{"compound": "barium zincate (BaZnO2)", "space_group": "P3121", "method": "r²SCANh, of the electrons alone, at long wavelengths", "birefringence": 0.010, "refractive index n": 1.918}
{"compound": "Cs2MnSnTe4", "space_group": "Fddd", "method": "PBEsol+U, on the structure from r²SCAN+rVV10, of the electrons alone, at long wavelengths", "birefringence": 0.390, "refractive index n": 2.597}
{"compound": "iron tetrapolyvanadate (Fe2V4O13)", "space_group": "P21/c", "method": "HSE06, on the structure from r²SCAN+U, of the electrons alone, at long wavelengths", "birefringence": 0.098, "refractive index n": 2.010}
{"compound": "CaMoO4", "space_group": "C2/m", "method": "HSE06, of the electrons alone, at long wavelengths", "birefringence": 0.020, "refractive index n": 1.674, "observed": "CaMoO4 (powellite, I41/a): size of the birefringence 0.011 (at 589 nm); CaMoO4 (powellite, tetragonal, I41/a): refractive index 1.974 (at 589 nm)"}
{"compound": "NaTaN2", "space_group": "Cm", "method": "HSE06, of the electrons alone, at long wavelengths", "birefringence": 0.948, "refractive index n": 2.619}
{"compound": "La3BiSe6", "space_group": "Cmc21", "method": "r²SCAN, of the electrons alone, at long wavelengths", "birefringence": 0.290, "refractive index n": 2.776}
{"compound": "Ba4CaCu2V4F28", "space_group": "C2", "method": "HSE06, on the structure from r²SCAN+U, of the electrons alone, at long wavelengths", "birefringence": 0.017, "refractive index n": 1.544}
{"compound": "β-magnesium arsenide", "space_group": "P-3m1", "method": "r²SCANh, of the electrons alone, at long wavelengths", "birefringence": 0.142, "refractive index n": 2.917}